Calculated properties

Q: What does r2SCAN give for a neutral mercury interstitial in monoclinic CdHg$_{3}$S$_{5}$Zn (space group Cm) (30-atom cell, μ$_{i}$ = μ$_{i}$(pure element))?
A: The E$_{form}$ is 1.52 eV.

Task: estimate the PET-MAD-S 1.6 (machine-learned potential) result for a neutral platinum vacancy in tetragonal AuCa$_{2}$NPt (space group P4/mmm) (30-atom cell, μ$_{i}$ = μ$_{i}$(pure element)).
Answer: E$_{form}$ 1.58 eV

Q: What does HSE06 give for neutral antisite selenium on the arsenic sublattice in monoclinic AsPSe$_{2}$Y$_{4}$ (space group P2/m) (32-atom cell, μ$_{i}$ = μ$_{i}$(pure element)) (remark: doubtful: it includes the strain energy of another functional's geometry)?
A: The E$_{form}$ is -0.24 eV.

Task: estimate the SevenNet-0 (machine-learned potential) result for neutral antisite scandium on the antimony sublattice in monoclinic K$_{2}$SbScTe$_{4}$ (space group P2/m) (32-atom cell, μ$_{i}$ = μ$_{i}$(pure element)).
Answer: E$_{form}$ -2.99 eV

Q: What does r²SCAN+D4 give for neutral antisite nitrogen on the phosphorus sublattice (next to 4 Al) in tetragonal Al$_{2}$Ga$_{3}$N$_{2}$P$_{3}$ (space group I$\bar{4}$m2) (50-atom cell, μ$_{i}$ = μ$_{i}$(pure element))?
A: The E$_{form}$ is -1.43 eV.

Q: What does PBEsol give for neutral antisite calcium on the lanthanum sublattice in monoclinic Al$_{7}$CaCu$_{2}$La$_{2}$ (space group C2/m) (36-atom cell, μ$_{i}$ = μ$_{i}$(pure element))?
A: The E$_{form}$ is 0.50 eV.

Task: estimate the LDA result for a neutral W-on-Ti antisite (14-fold site) in Ti2V5W5 (space group P3m1) (36-atom cell, from the pure elements) (remark: doubtful: it includes the strain energy of another functional's geometry).
Answer: E$_{form}$ -0.18 eV

Q: What does r2SCAN give for a neutral aluminum vacancy in trigonal Al$_{2}$O$_{9}$Sr$_{3}$Ti (space group P$\bar{3}$m1) (45-atom cell, μ$_{i}$ = μ$_{i}$(pure element))?
A: The E$_{form}$ is 14.25 eV.

Q: What does r2SCAN give for a neutral tantalum interstitial in tetragonal NbSi$_{2}$TaY$_{2}$ (space group P$\bar{4}$m2) (24-atom cell, μ$_{i}$ = μ$_{i}$(pure element))?
A: The E$_{form}$ is 4.62 eV.

Q: What does r2SCAN give for a neutral rhodium vacancy in tetragonal Pd$_{6}$PtRh (space group P4/mmm) (32-atom cell, μ$_{i}$ = μ$_{i}$(pure element))?
A: The E$_{form}$ is 0.92 eV.

Q: What does r2SCAN give for a neutral Nb-on-Ta antisite (site 1 of 2) in Ta3NbW4 (space group Pmmm) (32-atom cell, from the pure elements)?
A: The E$_{form}$ is 0.13 eV.

Task: estimate the MACE-MPA-0 (machine-learned potential) result for a neutral Ru-on-Co antisite in VRuCoSi3 (space group R3m) (24-atom cell, from the pure elements).
Answer: E$_{form}$ 0.15 eV

Q: What does MACE-MPA-0 (machine-learned potential) give for neutral antisite cobalt on the nitrogen sublattice in tetragonal B$_{2}$CoN$_{2}$NiY$_{2}$ (space group P$\bar{4}$m2) (32-atom cell, μ$_{i}$ = μ$_{i}$(pure element))?
A: The E$_{form}$ is 4.83 eV.

Task: estimate the r2SCAN result for a neutral boron interstitial in tetragonal As$_{5}$BGa$_{4}$ (space group I$\bar{4}$) (40-atom cell, μ$_{i}$ = μ$_{i}$(pure element)) (remark: doubtful).
Answer: E$_{form}$ 3.28 eV

Q: What does PET-MAD-S 1.6 (machine-learned potential) give for a neutral Rh interstitial in BaRh2Zn2 (space group I4/mmm) (25-atom cell, from the pure elements)?
A: The E$_{form}$ is 0.85 eV.

Task: estimate the PBEsol result for a neutral Nb interstitial in Ta7NbC4 (space group P3m1) (48-atom cell, from the pure elements).
Answer: E$_{form}$ 7.94 eV